DFT results

- gas-phase dissociative ionization e⁻ + Mg(NMe2)(OH) → Mg(OH) + NMe2⁺ + 2 e⁻: PBE0-D3(BJ)//ωB97X-D3(BJ) (remark: not checked against measurements; a ground state's spin is unsure; the ion is taken intact, though it has a lower isomer) thermochemical threshold energy at 0 K 11.32 eV
- dissociative electron ionisation of an isolated Rh(CO)(NO) molecule into Rh(CO)⁺, neutral NO and 2 outgoing electrons: PBE0-D3(BJ)//ωB97X-D3(BJ) (remark: not checked against measurements) thermochemical threshold energy at 0 K 10.09 eV
- the gas-phase ion-pair formation e⁻ + PhPO3H2 → Ph⁺ + PO(OH)2⁻ + e⁻, parent molecule: phenylphosphonic acid: ωB97M-V//ωB97X-D3(BJ) (remark: not checked against measurements) thermochemical threshold energy at 0 K 10.02 eV
- the gas-phase dissociative electron attachment e⁻ + ZnH(SMe) → Zn(SMe) + H⁻: CCSD(T)//ωB97X-D3(BJ) (remark: not checked against measurements) thermochemical threshold energy at 0 K 2.62 eV